DFT results

zinc arsenide (ZnAs2) [P2_1/c, #14], sulfur atom occupying an arsenic lattice site, reduced coordinates (0.07, 0.74, 0.89), position 4e by HSE (remark: further charges may be stable) -> (+1/-1) transition level above the valence band 0.82 eV, (+1/-1) transition level below the conduction band 0.10 eV
rhodium iridium telluride (RhIrTe4) [P2/m, #10] by r²SCAN+rVV10 -> stacking period per layer in the parent crystal 5.42 Å, min. interlayer contact length 3.49 Å
bixbyite In2O3, C_i diffusion, charge state +4 by r²SCAN (remark: this method missed its lab check) -> energy barrier for migration in three dimensions 1.75 eV
manganese iron silicide (MnFe3Si4) [R3, #146], (10-11) slab, Fe termination above Si by r²SCAN -> workfunction 4.40 eV